Computed values

ωB97M-V/SMD//B3LYP-D4 with no outer waters predicts that [Y(OH)(H2O)7]²⁺(aq) (snub disphenoid, spin singlet) has an Y IAO atomic charge of 1.43 e, an average H2O ligand charge (IAO) of 0.17 e, a hydroxo ligand charge q(OH) from IAO population analysis of -0.58 e and a net atomic charge of the most positive H from IAO population analysis of 0.433 e.

ωB97M-V/SMD//B3LYP-D4 with no outer waters gives [YF4(H2O)3]− in water (distorted capped trigonal prismatic, singlet) an Y IAO atomic charge of 1.44 e, a ⟨q_IAO⟩ of the F ligands of -0.68 e, an average H2O ligand charge (IAO) of 0.10 e and a net atomic charge of the most positive H from IAO population analysis of 0.429 e.

ωB97M-V/SMD//B3LYP-D4 with no outer waters predicts that [Y(HO2)2(H2O)5]⁺(aq) (distorted tricapped trigonal prismatic, singlet, ligand bound by 2 O and 2 OH, protonated at coordinated O ×2; ligand, in any protonation state: peroxide) has an Y IAO atomic charge of 1.39 e, an avg. IAO charge on a bound HO2 ligand of -0.58 e, an average H2O ligand charge (IAO) of 0.15 e and a net atomic charge of the most positive H from IAO population analysis of 0.432 e.

ωB97M-V/SMD//B3LYP-D4 with no outer waters predicts that aqueous [Y(HO2)(OH)(H2O)5]⁺ (distorted dodecahedral, singlet, ligand bound by 1 O and 1 OH, protonated at coordinated O; ligand, in any protonation state: peroxide) has an Y IAO atomic charge of 1.37 e, an IAO fragment charge of the HO2 ligand of -0.59 e, an average H2O ligand charge (IAO) of 0.16 e, a hydroxo ligand charge q(OH) from IAO population analysis of -0.59 e and a net atomic charge of the most positive H from IAO population analysis of 0.432 e.